PET-MAD-S 1.6 (machine-learned potential) gives LiCaScF₆ in P3 a volume per atom of 10.5 Å^3/atom.
HSE gives ordered CaIn₁.₅Ga₀.₅Te₄ in Pm (biaxial ε_∥ = +2.4%, (010) plane) (remark: without LO-TO splitting) a top zone-centre optical mode of 212 cm^-1.
HSE gives Mg₃Cd₃Se₅Te in P3m1 (-1.6% uniaxial strain parallel to [0001]) (remark: without LO-TO splitting) a top zone-centre optical mode of 313 cm^-1.
r²SCAN predicts that SrMg₄O₅ in C2/m has a volume per atom of 11.3 Å^3/atom.